Simulation summary

Formula  Space group  Case  Method  Phonon mean free path at 50% cumulative lattice thermal conductivity at room temperature (BTE, r2SCAN) [nm]
hexagonal Ca2CuPS  P6_3/mmc  temperature: 300  DFT (r2SCAN)  25.3
tetragonal lanthanum oxytelluride (La2O2Te)  I4/mmm  temperature: 300  DFT (r2SCAN)  25.8
hexagonal Sr3Co(CN)3  P6_3/m  temperature: 300  DFT (r2SCAN)  16.7